Computed values

At the r²SCAN+rVV10 level, C14H8Fe2N2O8Se2 (space group P21, #4) shows an energy above hull of 366 meV/atom, a cohesive energy of 5.16 eV/atom and a density of 2.28 g/cm³.